Computed values

compound & space group & system & functional & remark & result \\
\hline
La$_{4}$Zr$_{3}$O$_{12}$ & R$\bar{3}$ & substitutional Cl impurity at the O site (Cl$_\text{O}$) (4-fold site), sublattice concentration 1/24 & r²SCAN & - & average distance from the impurity site to its closest neighbour 2.716 angstrom; per-atom volume change ΔV/V$_{0}$ 4.543 % \\
PtZn4Ag4 & Cm & - & PET-OMat-S (machine-learned potential) & - & bulk modulus B$_{0}$ 91 GPa \\
ordered W$_{0.5}$Mo$_{1.5}$N & P$\bar{4}$m2 & neutral Mo vacancy (V$_\text{Mo}$) (site 2 of 3), relative to the pure elements, supercell of 24 atoms & rev-vdW-DF2 & doubtful: it includes the strain energy of another functional's geometry & E$_{f}$ 1.53 eV \\
(1 1 0) MgAg$_{8}$Sn$_{2}$ surface & C2/m & d$_{slab}$ = 7.9 Å & HSE06 & - & calculated electronic band gap 0.00 eV \\
TiSnPtS6 & Cm & sheet, 2 layers & HSE06 & doubtful & electron effective mass m* 0.64 mₑ \\
SbP$_{5}$ & Cm & substitutional Te impurity at the P site (Te$_\text{P}$) (site 2 of 5), sublattice concentration 1/30 & HSE06+D3(BJ) & doubtful: it includes the strain energy of another functional's geometry & substitutional energy 0.92 eV \\
(1 1 0) WRu$_{3}$Si$_{2}$ surface & P4/mmm & d$_{slab}$ = 8.1 Å & PBEsol & doubtful & N(E) within ~0.2 eV of E$_{F}$ 0.526 states/eV per atom \\
ordered Zn$_{0.5}$Cd$_{0.5}$As$_{4}$ & P$\bar{1}$ & - & r²SCAN & - & mass density 5.542 g/cm³; ⟨d$_{NN}$⟩ 2.478 angstrom; lattice parameter a 5.395 angstrom; lattice constant b 5.475 angstrom; c-axis lattice parameter 7.990 angstrom; average distance from Cd to its 6 nearest neighbors 2.854 angstrom \\